formula, space group, theory, mass density [g cm⁻³], energy relative to competing phases [meV/atom], cohesive energy [eV per atom], DOS at E_F [per eV per atom]
B18HfMnTi7, "P6mm, no. 183", r²SCAN, 5.47, 5, 6.72, 0.11